DFT results

According to DFT (r2SCAN), an O vacancy near the interface of amorphous Al2O3 on amorphous SiO2 (3.0 Å into the amorphous SiO2 from interface 2, at a site bonded to 2 Si) (remark: one site in one model; not converged with the cell's size; the same calculation in HSE06 missed its lab check) has an E<sub>t</sub> − E<sub>v</sub> (+2/0), a-Al<sub>2</sub>O<sub>3</sub> of 1.34 eV.